We ran GGA-PBEsol on FeAl (Pm-3m) (+4.5% shear strain between [001] and [110]) and found that its average distance from each atom to its closest neighbor is 2.412 Å, its shortest bond length from Al to its first coordination sphere is 2.412 Å and its maximum distance from Al to its first-shell neighbors is 2.517 Å.